wurtzite-type AlN with magnesium substituted on 16.7% and zirconium on 16.7% of the cation sites, +3% biaxially strained (0001) film, disorder represented by a single Al$_{32}$Mg$_{8}$Zr$_{8}$N$_{48}$ SQS, concerted polarization flip through the flat-layered hexagonal structure by DFT (PBEsol) (remark: the same calculation in r2SCAN+rVV10 missed its lab check; real films switch at far lower fields) -> intrinsic coercive field from the path's steepest slope (forward) 8.7 MV/cm, intrinsic coercive field from the path's steepest slope (backward) 8.1 MV/cm
the aqueous oxidation of the Si-Si bond of SiHF-Si on an edge of a ten-atom cage cut from silicon and capped with H, as on a (100) face (a cluster model of silicon) by H2SO5, 3 further explicit waters, etchant at 1 mol/L, its parts already together, multistep oxidation by PBE0-D3(BJ)/SMD//B3LYP-D4 (remark: this method missed its lab check) -> Gibbs energy barrier at 25 °C (largest rise from the reactants or any minimum reached first) 89.2 kJ/mol, log10 of the Eyring rate per bond in s⁻¹ (25 °C, 1 mol/L of preassociated etchant) -2.8
w-aluminum nitride, (C$_\text{N}$–S$_\text{N}$) defect complex, charge +1, spin 1/2, about Cs symmetry, nucleus: Al with 3 N at 1.85 to 1.86 Å and 1 S at 2.21 Å, 3.15 Å from the atom with the most spin by HSE06 hybrid DFT -> quadrupole coupling eQVzz/h of ²⁷Al 12.5 MHz, field-gradient asymmetry η 0.38, net spin on the atom (in its Voronoi cell) 0.001 electrons, net s spin on the atom (in its PAW sphere) 0.001 electrons
layer of N adatoms on Si/Ti-terminated Ti$_{5}$Si$_{3}$(0001), 4.2 N atoms per nm² by RPBE on rescaled rev-vdW-DF2 geometries (remark: the same calculation in rev-vdW-DF2 missed its lab check on pure metals; metastable, as a structure with one of the layer's atoms under the surface lies lower) -> mean adsorption energy per N atom (N taken from gaseous NH3 minus 3/2 H2, negative if exothermic) -0.46 eV
HfSiO$_{4}$ (hafnium silicate) (I4$_{1}$/amd, tetragonal), (La$_\text{Hf}$–Si$_\text{Hf}$) defect complex, most stable geometry for each charge state by DD-r2SCAN (remark: not checked against measurements) -> lowest principal value of the elastic dipole (positive if it expands the crystal) (charge -1, Fermi level at the valence band top) -0.3 eV, middle principal value of the elastic dipole (positive if it expands the crystal) (charge -1, Fermi level at the valence band top) 14.0 eV, highest principal value of the elastic dipole (positive if it expands the crystal) (charge -1, Fermi level at the valence band top) 25.5 eV
gas-phase reaction of MoOCl$_{3}$ with HN(CH$_{3}$)$_{2}$ giving MoO(N(CH$_{3}$)$_{2}$)Cl$_{2}$ and HCl by ωB97X-D3(BJ) -> Mo-Cl distance (reacting bond in the first reactant) 2.24 Å, Mo-Cl Mayer bond order (reacting bond in the first reactant) 1.09, Hirshfeld charge on the Mo in the first reactant 0.76 e, H-N distance (reacting bond in the second reactant) 1.01 Å, H-N Mayer bond order (reacting bond in the second reactant) 0.98
diamond cubic silicon (Fd-3m, cubic), (Te$_\text{Si}$–F$_\text{i}$) defect complex, charge 0, spin 1/2, about C3v symmetry, nucleus: Si with 4 Si at 2.36 Å, 4.49 Å from the atom with the most spin, mean of 3 alike by DD-PBE0 on HSE06 geometries (remark: the cell is far too small for this state; sensitive to the k-mesh; the isotropic part lacks core polarization) -> isotropic ²⁹Si hyperfine coupling a -24.0 MHz, axial ²⁹Si hyperfine coupling b (A∥ = a + 2b) -0.01 MHz
Al on the Ru site at the coincidence interface between RuAl(110) and O-terminated α-quartz SiO$_{2}$(0001), Γ = 1/1.26 nm⁻² (antisite atoms), 10:6 surface-cell registry, azimuthal rotation 0°, SiO$_{2}$ strained 1.1% and -1% by r2SCAN meta-GGA (remark: this method missed its lab check; an idealized interface, with no sites tried inside the SiO2; the partner has distorted; the host has moments that may be an artifact; the interface was relaxed in a higher electronic state; the conductor would break within itself first; the fracture surfaces are metastable; the bare oxygen-rich face may have a lower form) -> Rice-Wang change in the work of separation per antisite atom (negative if embrittling) (antisite atom on the RuAl fracture surface) 0.12 eV, change in the work of separation per area (antisite atom on the RuAl fracture surface) 0.02 J/m²
gaseous MnEt(CO)5, name: pentacarbonyl(ethyl)manganese by binary-encounter-Bethe (BEB) theory on G0W0 levels//ωB97X-D3(BJ) (remark: not checked against measurements) -> peak total electron-impact ionization cross section 25.0 Å², electron energy at the peak of the ionization cross section 90 eV
aq. HO$_{2}$⁻ oxidation of Si(OH)$_{3}$-Ge(SiH$_{3}$)$_{3}$ (Si-Ge bond, cluster model for SiGe), stepwise oxidative pathway, 1 M etchant, 3 added explicit waters by r2SCAN-D4/SMD//B3LYP-D4 (remark: this method missed its lab check) -> Gibbs energy of the reactant complex relative to the separated reactants (25 °C) -7.2 kJ/mol, Gibbs energy of the first transition state relative to the separated reactants (Si-O forms, 25 °C) 19.5 kJ/mol, Gibbs energy of the first intermediate relative to the separated reactants (adduct, 25 °C) -6.9 kJ/mol, Gibbs energy of the second transition state relative to the separated reactants (Si-Ge breaks, 25 °C) -15.8 kJ/mol, Gibbs energy of the second intermediate relative to the separated reactants (with the bond broken and a new group on the center, 25 °C) -58.0 kJ/mol, Gibbs energy of the third transition state relative to the separated reactants (Ge-O forms and O-O breaks, 25 °C) -37.6 kJ/mol
a-Ga-Zn-O (cation ratio Ga:Zn = 1:1), Ga atom (with a share of the trapped electrons; neighbours O at 1.89, 1.90 and 1.97 Å; nearest metal Zn at 2.56 Å; 1.52 Å from the defect) at an O vacancy (charge 0; the missing O was bonded to 1 Ga and 2 Zn; nearest metals Ga at 1.5 Å, Zn at 1.8 Å, Zn at 2.1 Å, Ga at 2.8 Å and Ga at 3.3 Å) by r2SCAN meta-GGA (remark: such values missed their lab check; a learned potential made the glass) -> quadrupole coupling C_Q of ⁷¹Ga 37.6 MHz, field-gradient asymmetry η 0.38
Ga vacancy with added 2 H near the interface of pseudomorphic Al0.25Ga0.75N on GaN(0001), 4.2 Å into the Al0.25Ga0.75N from interface 1, the Ga face, (0001), of GaN against Al0.25Ga0.75N by HISS (remark: one site in one model; the defect moves or rebonds away from this site; a broken-symmetry spin state; not checked against measurements) -> binding energy (positive if bound) relative to 2 free H atoms (Fermi level at the VBM of GaN) 7.18 eV
baddeleyite-type hafnium oxide, (Ba$_\text{Hf}$–Ta$_\text{Hf}$) defect complex, spin magnetic moments of 1 and 0 μB in charge states 0 and -1, respectively, metastable in charge state -1 by r2SCAN + one-dimensional multiphonon theory with HSE06 coupling (remark: one charge is never the lowest (negative U); the host also self-traps holes; from an extrapolated curve; near or past the s-wave limit, so it only shows fast capture; such values missed their lab check badly, and real capture can be far faster) -> direct multiphonon capture cross-section at 300 K (hole capture at charge -1) 2.4e-14 cm²
gas-phase reaction NbF$_{5}$ + CH$_{3}$CH$_{2}$OH → Nb(CH$_{3}$CH$_{2}$O)F$_{4}$ + HF by ωB97M-V//ωB97X-D3(BJ) (remark: this method missed its lab check on activation energies; the saddle lies below the separated products) -> activation enthalpy at 298 K (from separated reactants, singlet path) -8.6 kJ/mol
reaction Al(CH3CH(CH2)CH3)3* → Al(CH3CH(CH2)CH3)2* + CH3CH(CH2)CH3* on Al/Sc-terminated Al3Sc(111) precovered with 2.5 (Cp) per nm², 2.03 nm² surface supercell by harmonic transition-state theory on optB88-vdW//rev-vdW-DF2 (remark: the same calculation in rev-vdW-DF2 missed its lab check on clean surfaces' barriers; the surface itself rearranges; any barrier to entering the layer is left out; may be too fast, as any rise to the separated fragments isn't counted) -> log10 of the reaction probability per collision from the gas (300 °C, if the layer doesn't block it) -3.8
(001) surface of SnF$_{4}$, reaction Sn(C2H5)3* + F* + Zn(C2H5)2(g) → Sn(C2H5)4* + ZnF(C2H5)(g) at a top Sn atom (originally bonded to 6 F), surface unit cell of 1.65 nm² by r2SCAN+rVV10 (remark: not checked against measurements; a ligand is more a radical than an anion; a state is an ion pair, not a neutral adsorbed molecule; a state may be metastable; its electronic state is in doubt) -> reaction energy of the ligand's uptake 1.61 eV
B1 magnesium oxide, point defect Ni$_\text{Mg}$, charge 0, spin 1, about Oh symmetry, nucleus: Ni with 6 O at 2.11 Å, part of the defect and with the most spin by PBEsol on HSE06 geometries -> net spin on the atom (in its Voronoi cell) 1.541 electrons
La on the Ru sublattice in an amorphous Al$_{2}$O$_{3}$ stack with Ru(0001) electrodes on both sides, electrode plane in contact with the oxide, interface 1, first shell of 1 O + 9 Ru, defect coverage 10.5×10¹³ cm⁻² by HSE06 hybrid DFT (remark: one site in one model; run without spin; a hybrid's energy for a metal is a doubtful reference; not checked against measurements) -> formation energy at the electrode's Fermi level (against double hcp La and hcp Ru) -1.26 eV
the gas-phase ligand exchange WO2Cl2 + Al(C2H5)3 → WO2(C2H5)Cl + Al(C2H5)2Cl by PW6B95-D3(BJ) on a saddle from the learned potential OrbMol-v2 (remark: not checked against measurements; DFT didn't confirm this saddle) -> transition-state electronic energy relative to the separated reactants (singlet path) -67.0 kJ/mol
amorphous Si$_{3}$N$_{4}$ slab bearing 4.3 NH$_{2}$ and 4.3 NH per square nanometer of surface, band of the scissor of NH2 bonded to Si (4 modes per cell) at the reacting site after the step N-H* + SiMe3(NMe2) → N-SiMe3* + HNMe2, 1.2 nm² supercell by rev-vdW-DF2 (remark: not checked against measurements; one small patch, and a learned potential made the glass; the product may have lower forms) -> infrared intensity (per cell, field normal to the surface) 60 km/mol
a 6-layer stack of WS2 in AbA BcB AbA CaC AbA BcB stacking, sites lettered from the bottom, anions in capitals by DFT-LDA (remark: not checked against measurements) -> lattice constant (fixed at the lone layer's) 3.131 Å, electrostatic potential step (vacuum above minus below) -81.6 mV, out-of-plane 2D polarization (positive upward) -0.723 pC/m
adsorbate-free Ta (110) facet, C atom (in C2H5; bonded to 2 H and C, and to 3 Ta of the surface) of reacted GaEt3 (split into C2H5Ga (on Ta), C2H5 (on Ta), C2H4 (on Ta) and H (on Ta)), θ = 0.81 nm⁻² by r2SCAN+rVV10 (remark: other products may be lower) -> shortest bond length C-H 1.12 Å, longest bond length C-H 1.13 Å, bond length C-C 1.53 Å, shortest bond length C-Ta (to the surface) 2.39 Å, longest bond length C-Ta (to the surface) 2.45 Å, height above the adsorbate-free surface's top heavy atom 1.8 Å
Be/Ti co-doped rocksalt AlN with 12.5% Be and 12.5% Ti on the cation sites, fully relaxed, single Al$_{36}$Be$_{6}$Ti$_{6}$N$_{48}$ SQS by DFT-LDA (remark: the same calculation in r2SCAN+rVV10 missed its lab check) -> energy relative to the wurtzite phase 127.1 meV per formula unit
amorphous In-Zn oxide (In:Zn = 2:1), In atom (bonded to 6 O; 3.73 Å from the defect) at an O vacancy holding one H (charge -1; as H on metal; the missing O was bonded to 3 In and 1 Zn; nearest metals In at 1.9 Å, In at 2.1 Å, In at 2.6 Å, Zn at 2.7 Å and In at 2.9 Å) by HSE06 on r2SCAN geometries (remark: such values missed their lab check, which had only other elements; a learned potential made the glass; it may ionize in a larger cell; metals trap two of the electrons, and in HSE06 such forms are almost never as stable as charge +1) -> quadrupole coupling C_Q of ¹¹⁵In -242 MHz
Ga dangling bond with three N back-bonds and added SH near the Si$_{3}$N$_{4}$ interface on the polar faces of GaN, interface 1 (Si$_{3}$N$_{4}$ on Ga-polar GaN(0001)), 0.6 Å into the GaN by HISS (remark: one site in one model; shallow levels aren't counted; a lower structure may be missing; the passivant also bonds to other atoms; a nearby site is lower; a lower state of another sort isn't counted; the defect moves or rebonds away from this site; the carrier is trapped on other atoms nearby; its depth differs with its charge) -> stable charge with the Fermi level at the VBM of GaN 1 e, stable charge with the Fermi level at the CBM of GaN 0.00 e
Ba,W co-doped antipolar orthorhombic Pbca HfO$_{2}$ with 6.25% Ba and 6.25% W on the cation sites, fully relaxed, single Hf$_{28}$Ba$_{2}$W$_{2}$O$_{64}$ SQS by DFT (PBEsol) (remark: not checked against measurements) -> energy relative to the polar Pca21 phase -11.4 meV per formula unit
gaseous ZrCl3(NiPr2), name: trichloro(diisopropylamido)zirconium by ωB97M-V//ωB97X-D3(BJ) -> Zr 4d share of the extra electron's orbital in the relaxed anion 74 %, Cl 3p share of the extra electron's orbital in the relaxed anion 10 %, Zr 5s share of the extra electron's orbital in the relaxed anion 8 %, share of the extra electron's orbital in the relaxed anion that lies outside the free atoms' occupied shells 6 %, root-mean-square radius of the extra electron's orbital in the relaxed anion 1.7 Å
antipolar orthorhombic Pbca Hf$_{0.5}$Zr$_{0.5}$O$_{2}$, lattice-matched to the polar phase's (101) plane under +3% biaxial strain, own minimum-energy orientation, cation disorder from a single Hf$_{16}$Zr$_{16}$O$_{64}$ SQS by r2SCAN+rVV10 (remark: not checked against measurements) -> theoretical band gap 4.34 eV
bare rutile SnO2(110), ordered monolayer of the carboxylic acid C19H38O2 (R-COOH → RCOO* + H*, R = octadecyl, H* on a surface anion) by r2SCAN+rVV10 on rev-vdW-DF2 geometries (remark: not checked against measurements; sensitive to the slab's thickness; a small difference, which magnifies errors) -> reaction energy per added molecule (on going from 2.33 to 3.11 per nm², negative if favourable) -3.5 eV
diamond (carbon), (Mg$_\text{C}$–H$_\text{i}$) defect complex, charge 0, spin 1/2, about Cs symmetry, nucleus: C with 3 C at 1.46 to 1.53 Å and 1 Mg at 1.80 Å, with the most spin, mean of 2 alike by HSE06 hybrid DFT -> isotropic ¹³C hyperfine coupling a 46.6 MHz, axial ¹³C hyperfine coupling b (A∥ = a + 2b) 39.2 MHz, net spin on the atom (in its Voronoi cell) 0.314 electrons, net s spin on the atom (in its PAW sphere) 0.013 electrons, net p spin on the atom (in its PAW sphere) 0.210 electrons
interstitial W in amorphous Si$_{3}$N$_{4}$, Fermi level at the middle of the band gap by HSE06 on r2SCAN geometries (remark: not checked against measurements; a learned potential made the glass; no lower charge was tried; the guest binds to a flaw of the glass in some cells) -> most stable charge state 0.00 e
CH$_{2}$CHCH$_{2}$O(ads) → CH$_{2}$CHCHO(ads) + H(ads) on the Ni(111) surface by harmonic transition-state theory on RPBE//rev-vdW-DF2 -> log10 of the forward rate constant in s⁻¹ (200 °C) 9.2, log10 of the forward rate constant in s⁻¹ (300 °C) 9.9, log10 of the forward rate constant in s⁻¹ (400 °C) 10.4, log10 of the backward rate constant in s⁻¹ (300 °C, per site at unit coverages) 5.4